Simulation summary

Calculations on ZrGeSi2O8 [C2, monoclinic] (C2 atomic arrangement with 50% mixed pairs) with GGA-PBEsol yield an E_f of -2.64 eV atom⁻¹. Calculations on CdPbSSe [Pmm2, orthorhombic] with r²SCAN yield an E_f of -0.56 eV atom⁻¹. Calculations on Ni5PtFe2 [P4/mmm, tetragonal] with SevenNet-l3i5 (machine-learned potential) yield an E_f of -0.10 eV atom⁻¹. Calculations on Ti2RuBa3O9 [P4/mmm, tetragonal] with GGA-PBE yield an E_f of -2.68 eV atom⁻¹. With GGA-PBE, we obtain for W2Ta2GeSi7 [Pm] an E_f of -0.33 eV atom⁻¹. Calculations on Pb3SSeTe [Imm2, orthorhombic] with GGA-PBE yield an E_f of -0.47 eV atom⁻¹. With GGA-PBEsol, we obtain for Mo2NbCrC2 [P3m1, trigonal] an E_f of -0.21 eV atom⁻¹. With r²SCAN, we obtain for CuVBr2F [P2/m, monoclinic] an E_f of -1.29 eV atom⁻¹.